First-principles data

Compound, System, Functional, Remark, Result
"the aqueous cleavage of the Si-C bond of SiF3-CH2NH2 (a cluster model of a low-k film, as made or after a plasma) by OH⁻", "3 further explicit waters, etchant at 1 mol/L, an alternative to the lowest path found, associative path", PBE0-D3(BJ)/SMD//B3LYP-D4, this method missed its lab check, Gibbs free energy of activation ΔG‡ at 25 °C for the greatest climb from the reactants or any previously reached minimum 130.2 kJ mol⁻¹
rupture of the Si–N bond of Si(CH3)2(NH2)-NHSiH3 (a molecular model of SiCN) in water on attack by HO2⁻ (whose O–O linkage stays intact), "3 further explicit waters, etchant at 1 mol/L, an alternative to the lowest path found, associative path", LC-ωPBE-D3(BJ)/SMD//B3LYP-D4, this method missed its lab check; ωB97M-V's Si-N barriers are far below those from measured etch rates, Gibbs free energy of activation ΔG‡ at 25 °C for the greatest climb from the reactants or any previously reached minimum 84.6 kJ mol⁻¹
the aqueous cleavage of the Si-N bond of Si(NH2)2(OH)-NH2 (a cluster model of silicon nitride) by HF2⁻ with NH4⁺, "3 further explicit waters, etchant at 1 mol/L, its parts already together, associative path", ωB97M-V/SMD//B3LYP-D4, this method missed its lab check; ωB97M-V's Si-N barriers are far below those from measured etch rates, "free energy of activation ΔG_act (25 °C, max. rise from reactants or any prior minimum, even off-path) 24.1 kJ mol⁻¹; log10 of the Eyring rate constant per bond (s⁻¹) at 25 °C and 1 M preassociated etchant 8.6"
wet-etch step in which aqueous HF2⁻ breaks the Si-O bond of the SiO2 cluster model Si(OSiH3)F2-OSiH3, "no further explicit waters, etchant at 1 mol/L, associative path", r2SCAN-D4/SMD//B3LYP-D4, this method missed its lab check; with so few waters the barrier may be far off, Gibbs free energy of activation ΔG‡ at 25 °C for the greatest climb from the reactants or any previously reached minimum 62.1 kJ mol⁻¹; log10 of the per-bond transition state theory rate in s⁻¹ at 25 °C in 1 M etchant 1.9
B–O bond cleavage in B(OH)2-OSi(OH)3 (a borosilicate glass cluster model) by H3PO4 in aqueous solution, "4 further explicit waters, etchant at 1 mol/L, an alternative to the lowest path found, associative path", PBE0-D3(BJ)/SMD//B3LYP-D4, this method missed its lab check, Gibbs free energy of activation ΔG‡ at 25 °C for the greatest climb from the reactants or any previously reached minimum 57.2 kJ mol⁻¹
hydrolytic Si-O cleavage of SiF3-OB(OH)2 (a cluster representing borosilicate glass) by aqueous acid (H3O⁺), "3 further explicit waters, etchant at 1 mol/L, associative path", ωB97M-V/SMD//B3LYP-D4, "this method missed its lab check; probably too high, as the hydronium must stay beside the bond", Gibbs free energy of activation ΔG‡ at 25 °C for the greatest climb from the reactants or any previously reached minimum 58.0 kJ mol⁻¹; log10 of the per-bond transition state theory rate in s⁻¹ at 25 °C in 1 M etchant 2.6; log_10 of the per-bond second-order Eyring rate constant (M⁻¹ s⁻¹) at 25 °C in the dilute limit 2.6
the aqueous cleavage of the Si-Si bond of SiH2(NH2)-SiH3 (a cluster model of silicon-rich nitride) by OH⁻, "3 further explicit waters, etchant at 1 mol/L, associative path", r2SCAN-D4/SMD//B3LYP-D4, this method missed its lab check, Gibbs free energy of activation ΔG‡ at 25 °C for the greatest climb from the reactants or any previously reached minimum 33.4 kJ mol⁻¹; log10 of the per-bond transition state theory rate in s⁻¹ at 25 °C in 1 M etchant 6.9
oxidation of the Si-H bond in the SiGe cluster model SiH(GeH3)(OH)-H by aqueous peracetic acid, "3 further explicit waters, etchant at 1 mol/L, an alternative to the lowest path found, one-step oxidation", ωB97M-V/C-PCM//B3LYP-D4, "this method missed its lab check; probably too high, as this functional overestimates saddles with a long O-O bond", Gibbs free energy of activation ΔG‡ at 25 °C for the greatest climb from the reactants or any previously reached minimum 135.9 kJ mol⁻¹
"the aqueous cleavage of the Si-Si bond of Si(OH)2-Si on an edge of a ten-atom cage cut from silicon and capped with H, as on a (100) face (a cluster model of silicon) by HF with H3O⁺", "3 further explicit waters, etchant at 1 mol/L, its parts already together, associative path", ωB97M-V/SMD//B3LYP-D4, this method missed its lab check; a lower path may exist, Gibbs free energy of activation ΔG‡ at 25 °C for the greatest climb from the reactants or any previously reached minimum 80.5 kJ mol⁻¹; log10 of the Eyring rate constant per bond (s⁻¹) at 25 °C and 1 M preassociated etchant -1.3
the aqueous cleavage of the Si-Si bond of SiF3-SiH2CH3 (a cluster model of carbon-doped silicon) by water, "3 further explicit waters, in pure water, an alternative to the lowest path found, associative path", ωB97M-V/SMD//B3LYP-D4, this method missed its lab check; a structure keeps a stray imaginary mode, Gibbs free energy of activation ΔG‡ at 25 °C for the greatest climb from the reactants or any previously reached minimum 135.1 kJ mol⁻¹
the aqueous cleavage of the Ge-N bond of Ge(OH)3-NHGeH3 (a cluster model of germanium oxynitride) by H2O2 (keeping its O-O bond), "3 further explicit waters, etchant at 1 mol/L, associative path", PBE0-D3(BJ)/SMD//B3LYP-D4, this method missed its lab check, Gibbs free energy of activation ΔG‡ at 25 °C for the greatest climb from the reactants or any previously reached minimum 50.5 kJ mol⁻¹; log10 of the per-bond transition state theory rate in s⁻¹ at 25 °C in 1 M etchant 3.9
"Si-N bond breaking by H2O (H3PO4-assisted, aqueous, Si3N4 cluster model Si(NHSiH3)2F-NHSiH3)", "3 further explicit waters, etchant at 1 mol/L, associative path", LC-ωPBE-D3(BJ)/SMD//B3LYP-D4, this method missed its lab check; ωB97M-V's Si-N barriers are far below those from measured etch rates, "free energy of activation ΔG_act (25 °C, max. rise from reactants or any prior minimum, even off-path) 71.6 kJ mol⁻¹; log10 of the per-bond transition state theory rate in s⁻¹ at 25 °C in 1 M etchant 0.3"